Simulation summary

## LiCr2O4 [Pmc2_1], double counting: fixed, kelvin: 600
PBEsol+DMFT at 600 K with a fixed double counting results
share of the density of states projected onto magnetic ions at the poorer gap edge in dynamical mean-field theory (0 if there is no gap or a wide band sets it): 0.0 %

## LiBeH2 [P4/mmm]
DFT (r2SCAN) results
magnetic moment: 0.00 μB/atom